Calculated properties

Al3InPAsSb2 in Amm2, on the lattice of Al3GaPAsSb2 | PBEsol | lowest optical phonon at the zone centre (negative if imaginary): 40.22 cm⁻¹
V6Sn2O in P-3m1 | MACE-MPA-0 (machine-learned potential) (remark: doubtful: it relaxed to a cell whose proportions differ from the given one's by over 8%) | lowest optical phonon at the zone centre (negative if imaginary): 74.87 cm⁻¹
K2GaH5 in P4/mmm | r2SCAN | lowest optical phonon at the zone centre (negative if imaginary): 74.13 cm⁻¹
MgHg2S3 in Cc, +2.4% uniaxial strain along [010] | HSE06 | lowest optical phonon at the zone centre (negative if imaginary): 27.25 cm⁻¹